{"compound": "BaMg2Ag4Zn intermetallic", "space_group": "R-3m, rhombohedral", "method": "optB88-vdW", "remark": "doubtful: it includes the strain energy of another functional's geometry", "formation enthalpy [eV atom⁻¹]": -0.21}
{"compound": "Zr3CoRuSn3 intermetallic", "space_group": "P-62c, hexagonal", "method": "DFT (r2SCAN)", "formation enthalpy [eV atom⁻¹]": -0.46}
{"compound": "ordered ZnSe0.25Te0.75", "space_group": "Cm, monoclinic", "method": "DFT-LDA", "remark": "doubtful: it includes the strain energy of another functional's geometry", "formation enthalpy [eV atom⁻¹]": -0.42}
{"compound": "Ti4W4Co4NiPt3", "space_group": "Immm, orthorhombic", "method": "optPBE-vdW", "formation enthalpy [eV atom⁻¹]": -0.27}